DFT results

formula & space group & system & functional & remark & result & expt. \\
\hline
Cs$_{2}$MgI$_{4}$ & I4/mmm, #139 & - & r²SCAN+rVV10 & - & modulus of elasticity in shear 5 GPa; Young modulus 14 GPa & - \\
Fe$_{2}$Co$_{4}$PdPt$_{8}$Al & P4/mmm, #123 & (113) facet & r2SCAN & - & surface energy 1.9 J/m2 & - \\
LaAlBr$_{6}$ & C2/c, #15 & (33$\bar{1}$) facet & r2SCAN & perhaps lowered by a distortion & surface energy 0.1 J/m2 & - \\
Pd3AuS4 & Pmmm & - & r2SCAN & - & volume 20 A^3/atom & - \\
Zr$_{3}$Pt & Pm$\bar{3}$n, #223 & - & r²SCAN, harmonic & - & r2SCAN frequency of the lowest optical mode at Γ (negative values denote imaginary frequencies) 93 cm⁻¹; r2SCAN frequency of the highest-lying Γ phonon before the LO-TO correction 239 cm⁻¹; lowest cell-doubling phonon frequency (r2SCAN, negative if imaginary) 38 cm⁻¹; r2SCAN most negative phonon frequency (0 if no imaginary modes) 0 cm⁻¹; highest r2SCAN phonon frequency 239 cm⁻¹; mean vibrational frequency from the r²SCAN functional 124 cm⁻¹ & - \\
CaO & P6$_{3}$/mmc, #194 & - & r2SCAN & - & minimum eigenvalue of the hole effective-mass tensor 0.50 mₑ; hole effective mass in the heaviest direction 3.56 mₑ; vertical energy spacing from the valence band edge to the next band below 0.39 eV & - \\
Zr$_{8}$Rh$_{7}$Bi$_{8}$ & P$\bar{4}$2m, #111 & - & r2SCAN & - & net magnetization 0.0 μ_B/atom & - \\
CuAu-type NbIr & - & (100) facet & PBEsol & - & surface energy 3.0 J/m2 & - \\
GeSi$_{11}$C$_{12}$ & Pmc2$_{1}$, #26 & (010) facet, against: water & r²SCAN+rVV10 & - & semilocal ionization energy 5.47 eV; depth of the conduction band minimum below the vacuum level in semilocal DFT 3.07 eV & - \\
Fe$_{4}$NiSi$_{3}$ & P$\bar{3}$1m, #162 & - & r2SCAN & the magnetic order is undecided & net magnetization 0.0 μ_B/atom & - \\
In$_{2}$V$_{3}$Cl$_{8}$ & R$\bar{3}$m, #166 & - & r²SCAN+rVV10 & - & density 3.22 g cm⁻³; energy relative to competing phases 45 meV/atom; cohesive energy 3.85 eV/atom & - \\
Rb$_{3}$Li$_{3}$Fe$_{2}$F$_{12}$ & Ia$\bar{3}$d, #230 & - & r²SCAN+U & the magnetic order is undecided & maximum local magnetic moment 4.12 μ_B; μ$_{0M}$ 0.00 T; energy gain of the FM state over the most stable alternative spin configuration 0.0 meV per magnetic atom & - \\
LaScGeTe & P4$_{2}$/mmc, #131 & - & r2SCAN & - & modulus of elasticity in shear 33 GPa; Young modulus 82 GPa & - \\
Ga$_{5}$V$_{4}$O$_{16}$(PO$_{4}$)·H$_{2}$O & P1, #1 & - & DD-RSH-CAM with spin-orbit coupling & - & calculated band gap 8.0 eV & - \\
PtSnGe & Cmce & - & r2SCAN & - & formation energy per atom -0.3 eV/atom & - \\
InSnO2 & R-3m & - & r2SCAN & - & net magnetization 0.0 μ_B/atom & - \\
Be$_{2}$P$_{2}$O$_{7}$ & Pnma, #62 & - & r2SCAN & - & self-trapping energy for holes 0.94 eV; self-trapped hole level depth 2.39 eV; depth of the self-trapped hole level on O 2.39 eV & - \\
Sr$_{16}$CuZr$_{7}$O$_{32}$ & P2/m, #10 & - & r²SCAN0 & - & calculated band gap 1.8 eV & - \\
Pb$_{3}$Bi$_{24}$ThTe$_{12}$Se$_{12}$S$_{4}$ & Cm, #8 & - & r2SCAN & - & volume 33 A^3/atom & - \\
Ag$_{16}$PbBe$_{8}$Ge$_{7}$O$_{32}$ & I$\bar{4}$, #82 & - & HSE06 & - & volume 12 A^3/atom & - \\
HgBeF$_{4}$ & Cmcm, #63 & - & r2SCAN & - & self-trapping energy for holes 0.96 eV; self-trapped hole level depth 2.42 eV & - \\
Sc$_{2}$Co$_{3}$Al$_{9}$ & C2/c, #15 & - & r2SCAN & - & net magnetization 0.0 μ_B/atom & - \\
Li$_{4}$Ag$_{5}$CuCd$_{4}$In$_{8}$Ga$_{2}$S$_{24}$ & P$\bar{4}$, #81 & - & DD-r²SCANH with spin-orbit coupling & - & DD-r2SCANH minimum direct gap minus fundamental gap 0.08 eV & - \\
La$_{3}$AuMo$_{6}$O$_{24}$ & P1, #1 & - & r²SCANh & - & formation energy per atom -2.4 eV/atom & - \\
Y$_{5}$Se$_{2}$S$_{5}$ & C2/m, #12 & (001) facet & r2SCAN & on the YS side of (001), N next to Y, H to S & r2SCAN activation energy for NH$_{3}$ dissociation from the gas phase 0.33 eV; r²SCAN barrier height ΔE‡ for dissociating adsorbed NH$_{3}$ 1.57 eV; r2SCAN transition-state energy for NH$_{3}$ dissociation 0.33 eV; dissociative chemisorption energy of NH$_{3}$ with fragments on neighbouring sites at the r²SCAN level -0.12 eV & - \\
IrN$_{6}$F & Pnma, #62 & - & r²SCAN+rVV10 & - & volume 16 A^3/atom & - \\
Ba$_{2}$MgSe$_{3}$ & Pnma, #62 & (111) facet & r²SCAN+rVV10 & - & surface energy 0.7 J/m2 & - \\
La$_{2}$O$_{3}$ & C2/m, #12 & - & r2SCAN & - & formation energy per atom -3.6 eV/atom & La2O3 (hexagonal, P-3m1): formation enthalpy = -428.7 kcal/mol, or -3.718 eV/atom (298.15 K) \\
Ni$_{4}$O$_{3}$ & P2/m, #10 & - & r2SCAN & - & maximum local magnetic moment 1.56 μ_B; μ$_{0M}$ 0.00 T; magnitude of the spin polarization at the Fermi level 0.00 %; energy gain of the FM state over the most stable alternative spin configuration -96 meV per magnetic atom & - \\
PdAl$_{2}$ & Fm$\bar{3}$m, #225 & - & r2SCAN & - & density 5.19 g cm⁻³; energy relative to competing phases 38 meV/atom; cohesive energy 4.40 eV/atom; total density of states (TDOS) at E$_{F}$ 0.37 per eV per atom & - \\
SrTh$_{3}$CN$_{3}$ & Pm$\bar{3}$m, #221 & - & HSE06 & - & calculated band gap 0.0 eV & - \\
Ti$_{2}$SnO$_{6}$ & P4$_{2}$/mnm, #136 & - & DD-r²SCANH with spin-orbit coupling & - & calculated band gap 3.6 eV & - \\